We ran GGA-PBEsol on ZrScFe7 (Cm) and found that its density of states within about 0.2 eV of the Fermi level is 0.831 states/eV per atom, its spin polarisation near the Fermi level is -6.00 % and its largest spin moment on one atom is 2.182 μB.

When CaTiIrAl (P4/nmm, No. 129) is calculated with optB88-vdW (remark: doubtful), the density of states within about 0.4 eV of the Fermi level is 0.458 states/eV per atom.

We ran r2SCANh on Mg2C3 (magnesium sesquicarbide) (Pnnm, No. 58) (-2% biaxial strain in the (001) plane) and found that its computed smallest direct gap is 3.858 eV.

We ran GFN1-xTB (tight binding) on Ge3Si2C (P3m1, No. 156) (+1% biaxial strain in the (10-10) plane) and found that its volume is 20.0 Å³ per atom.

We ran WC on Al4InP2Sb3 (Imm2) (+0.75% uniaxial strain along [001]) (remark: doubtful) and found that its mean electron effective mass is 0.38 electron masses.

When Ca2GaO3Br (P4/nmm, No. 129) (at 9 GPa) is calculated with GGA-PBEsol, the hole mass (harmonic mean over directions) is 1.333 m_e.

When MgMn4Se2Te3 (I-4m2, No. 119) (spins ferromagnetic) is calculated with GGA-PBEsol, the net magnetic moment is 1.97 μB per atom.

We ran GGA-PBEsol on BeCu2GeS4 (Fmm2, No. 42) (remark: doubtful: it relaxed to a cell whose proportions differ from the given one's by over 8%) and found that its median energy of the optical transitions is 4.681 eV and its energy relative to the I-4 order is 26.57 meV/atom.

We ran HISS on Tl2FeSe2 (Ibam, No. 72) (on the lattice of K2FeSe2) (remark: doubtful: it relaxed to a cell whose proportions differ from the given one's by over 8%) and found that its computed band gap is 1.62 eV.

We ran r²SCAN on Sc4CoGa3 (Pmm2, No. 25) and found that its density of states within about 0.2 eV of the Fermi level is 0.698 states/eV per atom.

We ran r2SCAN+SOC on FeAl (iron monoaluminide) (Pm-3m, No. 221) (+1.5% shear strain between [001] and [110]) and found that its net magnetic moment is 0.40 μB per atom.

When Ni12AlP3 (P4/mmm, No. 123) is calculated with GGA-PBEsol, the computed band gap is 0.00 eV.